{"formula": "gas-phase reaction CH3C(CH3)C(CH3)CH3 → CH3C(CH2)C(CH3)CH3 + H", "xc": "a collision-limit estimate on PBE0-D3(BJ) with Lindemann falloff", "remark": "not checked against measurements", "log10 of the upper limit to the rate constant in s⁻¹ at 300 °C in 100 Pa of N2": -14.0}
{"formula": "gas-phase reaction Al(CH3)2Br → Al(CH3)2 + Br", "xc": "a collision-limit estimate on ωB97M(2)//PBE0-D3(BJ) with Lindemann falloff", "remark": "not checked against measurements", "log10 of the upper limit to the rate constant in s⁻¹ at 300 °C in 100 Pa of N2": -24.4}
{"formula": "gas-phase reaction SiBr3Cl → SiBr2Cl + Br", "xc": "a collision-limit estimate on r²SCAN-D4//PBE0-D3(BJ) with Lindemann falloff", "remark": "not checked against measurements", "log10 of the upper limit to the rate constant in s⁻¹ at 300 °C in 100 Pa of N2": -16.3}
{"formula": "gas-phase reaction POF3 → PF2O + F", "xc": "a collision-limit estimate on PBE0-D3(BJ) with Lindemann falloff", "remark": "not checked against measurements", "log10 of the upper limit to the rate constant in s⁻¹ at 300 °C in 100 Pa of N2": -35.1}